Calculated properties

scandium trialuminide (Al₃Sc) (Pm-3m), S interstitial, most stable site, S next to 5 Al, host Al displaced off the lattice sites, S taken from H2S with release of H2 by r²SCAN+rVV10 on rescaled r²SCAN geometries (remark: not checked against measurements) → solution energy (without zero-point energy) 2.14 eV, solution energy (with zero-point energy from r2SCAN) 2.04 eV